We ran r2SCAN meta-GGA on the 10 O atoms (those within 4 Å of the defect) at an O vacancy (charge +2; the missing O was bonded to 2 Ga and 1 Zn; nearest metals Zn at 1.7 Å, Ga at 2.6 Å, Ga at 2.8 Å, Ga at 3.6 Å and Ga at 3.7 Å) in amorphous InGaZnO$_4$ with a low mass density of 5.24 g cm⁻³ (remark: not checked against measurements; a learned potential made the glass; includes a lasting rearrangement of the glass; without the cell's charged background, about 0.2 eV higher per unit of positive charge) and found that its mean O 1s ΔBE (initial state, same atoms, defective minus defect-free) is 0.15 eV.